- CaFeSbO5 in C2/c: DFT-HSE06 calculated widest gap in the density of states around E_F 4.078 eV, calculated energy of the lowest unoccupied state relative to the highest occupied state 4.078 eV, maximum spin magnetic moment on a single atom 3.959 μ_B
- monoclinic Pd2Cu3 in C2/m, Ni substitutional on Pd (Ni(Pd)), 1 out of 12: DFT-HSE06 ΔE_sub 0.87 eV
- tetragonal Sc4CNO2 in I4/mmm, (100) face, 11.2 Å thick layer: vdW-DF-C09 (remark: doubtful) E_vac − E_F 2.31 eV
- cubic ScHfRhZn in F-43m: optB86b-vdW electronic density of states near the Fermi level (within about 0.4 eV) 0.709 states/eV per atom
- AuAg2SiSe4 in I-42m, (100) surface, 14.4 Å film: BEEF-vdW (remark: doubtful: it includes the strain energy of another functional's geometry) surface energy γ 0.24 J/m²
- monoclinic Cd2Zn4S3Se3 in Cm: r2SCAN+rVV10 strong optical absorption onset E_onset at 10 μm⁻¹ 3.217 eV, R(589 nm) 21.87 %, refractive index n (λ = 589 nm) 2.748, imaginary refractive index (589 nm) 0.149, refractive index n (λ = 193 nm) 2.379, imaginary refractive index (193 nm) 2.197
- Ba2SrB2O6 in C2/m: DFT-r2SCAN electron effective mass 0.65 m_e
- Ag3Cu, (110) slab, roughly 8 Å in thickness, a {100} face of the cubic parent, outermost silver substituted with zinc: DFT-HSE06 (remark: doubtful) E_vac − E_F 4.09 eV
- trigonal TaW4MoN6 in P3m1, As substitutional on N (As(N)) (site 2 of 6), 1 out of 24: DFT-r2SCAN ΔE_sub 0.75 eV
- cubic Au3Zn in Pm-3m: DFT-PBEsol electronic density of states near the Fermi level (within about 0.4 eV) 0.333 states/eV per atom
- bixbyite Y2O3, Au substitutional on Y (Au(Y)) (site 1 of 2), 1 out of 16: DFT-HSE06 calculated energy of the lowest unoccupied state relative to the highest occupied state 2.261 eV, cell spin magnetic moment 2 μ_B, maximum spin magnetic moment on a single atom 0.883 μ_B
- orthorhombic ordered Ta0.5Nb0.5Pt2 in Cmmm: AM05 electronic density of states near the Fermi level (within about 0.4 eV) 0.446 states/eV per atom
- triclinic LaMnAl11 in P-1, Ni substitutional on Al (Ni(Al)) (next to 10 Al), 1 out of 22: DFT-r2SCAN electronic density of states near the Fermi level (within about 0.4 eV) 0.421 states/eV per atom
- PbSn5Te6 in C2/m, (010) surface, 20.1 Å film: DFT-r2SCAN ionization energy 4.46 eV
- Cs2LiRhCl6 in P-3m1, neutral O interstitial, 30-atom cell, from the pure elements: DFT-HSE06 formation energy 0.82 eV
- tetragonal CoSn2 in I4/mcm: DFT (LDA) electronic density of states near the Fermi level (within about 0.4 eV) 0.533 states/eV per atom